ordered Sc$_{0.5}$In$_{0.125}$Al$_{0.375}$N (C2/m) by PBEsol -> m$_{h}$* (harmonic average over directions) 0.449 mₑ
carbon dioxide (Ima2) by HSE06@PBE -> calculated band gap E$_{g}$ 9.44 eV